First-principles data

one-shot HSE06 on r2SCAN+rVV10 orbitals and geometries gives an unsupported (001) nanosheet comprising 8 cationic layers of t-HfO2 (P42/nmc) (indexed on a 3.6 × 3.6 × 5.2 Å cell, with 2 H2O taken up on each face per 25 Å² cell) (remark: not checked against measurements; it may have no barrier to the lower form; sensitive to the arrangement of H; only metastable; the k-mesh can miss a band edge) a bulk-referenced electron affinity (average of the two surfaces) of 1.12 eV.
one-shot HSE06 on r2SCAN+rVV10 orbitals and geometries predicts that a free-standing Hf0.5Zr0.5O2 slab (parent phase: monoclinic P21/c, orientation: (001), cation layers: 6) (Hf and Zr in alternate planes, at +1.5% biaxial strain, bare) (remark: not checked against measurements; the k-mesh can miss a band edge) has an electron affinity from the bulk band edge for the surface with the higher vacuum level of 2.88 eV and an electron affinity χ of the lower-E_vac face, referenced to the bulk conduction band minimum of 2.80 eV.
r2SCAN+rVV10 gives a freestanding (010)-oriented antipolar Pbca ZrO2 thin film with a thickness of 6 cation layers (indexed on a 10.1 × 5.3 × 5.1 Å cell, with 5 H2O taken up on each face per 51 Å² cell) (remark: not checked against measurements; some molecules are loosely bound and turn easily; sensitive to the arrangement of H; the k-mesh can miss a band edge) a bulk-referenced electron affinity (average of the two surfaces) of 2.27 eV.